DFT results

* gas-phase reaction Al(CH3CH(CH2)CH3)2(N(CH3)2) → Al(CH3CH(CH2)CH3)(N(CH3)2) + CH3CH(CH2)CH3: a collision-limit estimate on ωB97M-V//PBE0-D3(BJ) with Lindemann falloff (remark: not checked against measurements) log10 of an upper bound on the rate constant in s⁻¹ (300 °C, in 100 Pa of N2) -10.9
* clean W(110) surface, F atom (bonded to Si, and to W of the surface; F-Si 1.84 Å, F-surface W 2.12 Å; one of 2 alike) of intact adsorbed SiF4, coverage 0.88 per nm²: RPBE ΔSCF on r2SCAN+rVV10 geometries (remark: not checked against measurements; partly dissociated, with a bond stretched by over 18%; at best metastable, as a reacted form is lower) core-level F 1s binding-energy shift (relative to F bonded to Si in gaseous SiF4, after adding the adsorbate-free surface's work function) -4.93 eV
* neutral complex [Co(C$_2$H$_3$O$_2$)$_2$(H$_2$O)$_4$] in water, octahedral, quartet, ligand bound by 2 carboxyl O; ligand, in any protonation state: acetate: B3LYP-D4/C-PCM with no outer waters shortest bond length from Co to the ligand's carboxyl O 2.061 Å, longest bond length from Co to the ligand's carboxyl O 2.082 Å, shortest bond length from Co to water 2.135 Å, longest bond length from Co to water 2.178 Å
* Si(100)-(2×1), with one NH2 and one H on each dimer, and every NH2 on the same side of the row, band of the scissor of NH2 bonded to Si (4 modes per cell) at the reacting site before the step N-H* + MoO2Cl2 → N-MoO2Cl* + HCl, 1.2 nm² cell: DFT (PBEsol) (remark: not checked against measurements; rough, from few k-points) infrared intensity (per cell, summed over both in-plane directions) 37 km/mol
* Ru(EtCp)(dmpd) adsorbed on Ru(10-11), dmpd: 2,4-dimethylpentadienyl: detailed balance with unit sticking on optB88-vdW//rev-vdW-DF2 (remark: the same calculation in rev-vdW-DF2 missed its lab check on binding energies) log10 of the desorption rate constant in s⁻¹ (200 °C) -1.1, log10 of the desorption rate constant in s⁻¹ (300 °C) 2.2, log10 of the desorption rate constant in s⁻¹ (400 °C) 4.5
* gaseous WO2(OMe)⁺, cation of: methoxodioxotungsten: ωB97M-V//ωB97X-D3(BJ) ground-state spin multiplicity 1
* EtNH2 adsorbed on amorphous Al2O3 with 7.2 OH per nm², coverage 0.90 per nm², intact: HSE06-D3//r2SCAN+rVV10 (remark: not checked against measurements; one small patch, and a learned potential made the glass; the surface is metastable, as it has a lower form) adsorption energy (negative if bound) -1.44 eV
* monoclinic HfO2 (P21/c), Mn on Hf's site, charge +2, spin 5/2, about C1 symmetry, nucleus: Mn with 6 O at 1.83 to 2.05 Å, part of the defect and with the most spin: HSE06 hybrid DFT (remark: transition-metal guests' couplings missed their lab check; the orbital term is left out, and may be large) isotropic ⁵⁵Mn hyperfine coupling a -80.0 MHz, axial ⁵⁵Mn hyperfine coupling b (A∥ = a + 2b) 4.06 MHz
* monoclinic IGZO (InGaZnO$_4$) (P2/m), defect pair of substitutional tin on the gallium site and a hydrogen interstitial, with its cations ordered, net spin 1 μB at charge +1 and 0 μB at charge 0, in a metastable form at charge 0: HISS (remark: one charge is never the lowest (negative U); the pair isn't bound at some charges; from an extrapolated curve; such values missed their lab check) relaxation energy (charge 0, from the geometry of charge +1) 1.37 eV
* solid In2(C5H9O2)2(Et)4 (C5H9O2 has SMILES [O-]CC1CCCO1), molecular crystal, space group P21/c, 4 formula units per primitive cell, hypothetical packing copied from the Al analogue: rev-vdW-DF2 mean In-O bond length 2.342 Å, mean In-C bond length 2.186 Å, shortest intermolecular C-H contact 2.69 Å, shortest intermolecular H-H contact 2.19 Å, shortest intermolecular C-C contact 3.59 Å, shortest intermolecular In-C contact 4.27 Å
* amorphous oxide with a metal composition of In:Ga:Zn = 5:1:3, Ga atom (with a share of the trapped electrons; neighbours O at 1.87, 1.87 and 1.98 Å; nearest metal In at 2.71 Å; 2.09 Å from the defect) at an O vacancy holding one H (charge -1; as H on metal; the missing O was bonded to 1 Ga and 2 Zn; nearest metals Zn at 2.0 Å, Zn at 2.0 Å, Ga at 2.1 Å, In at 2.6 Å and Ga at 3.3 Å): r2SCAN meta-GGA (remark: not checked against measurements; a learned potential made the glass; metals trap two of the electrons, and in HSE06 such forms are almost never as stable as charge +1; without the cell's charged background, about 0.2 eV higher per unit of positive charge; with the core hole its sign may differ) initial-state Ga 1s binding-energy shift (relative to its element's mean in the defect-free film) 0.45 eV, initial-state Ga 1s binding-energy shift (relative to the same atom without the defect) 0.14 eV
* AlN(0001) with 0.75 ML NH$_2$ + 0.25 ML NH$_3$ on the surface Al atoms, tetrakis(tert-butoxo)hafnium adsorbed, 1.00 nm² cell: rev-vdW-DF2//r2SCAN+rVV10 (remark: not checked against measurements; crowded by its periodic images; the polar slab has an unscreened field) molecular adsorption energy (negative if bound) -0.99 eV
* vacant N site near the interface of Si$_3$N$_4$ on both polar faces of Al$_{0.25}$Ga$_{0.75}$N, 3.4 Å into the amorphous Si3N4 from interface 1, the metal face, (0001), of Al0.25Ga0.75N against Si3N4, at a site bonded to 3 Si: TASK (remark: one site in one model; includes a wider rearrangement of the stack; the same calculation in HSE06 missed its lab check) effective correlation energy U (charge 0) 0.03 eV
* bilayer of WSSe (S-W-Se from the bottom) in AbA CaC stacking, sites lettered from the bottom, anions in capitals: optB86b-vdW (remark: not checked against measurements) electrostatic potential step (vacuum above minus below) 1427.1 mV, interlayer shear mode of rigid layers 14.6 cm-1, interlayer breathing mode of rigid layers 26.8 cm-1
* Ru(cyclo[CH2CHCHCHCHCH]) adsorbed on Al-terminated RuAl(100): r2SCAN+rVV10//rev-vdW-DF2 (remark: the same calculation in rev-vdW-DF2 missed its lab check) formation energy (against Ru(s), CH4(g) and H2(g)) 6.81 eV
* gaseous Mo(NtBu)(OH), name: (tert-butylimido)(hydroxo)molybdenum: binary-encounter-Bethe (BEB) theory on Hartree-Fock orbitals with an ωB97M-V threshold (remark: not checked against measurements; Hartree-Fock's electronic state may differ from DFT's) peak total electron-impact ionization cross section 18.9 Å², electron energy at the peak of the ionization cross section 78 eV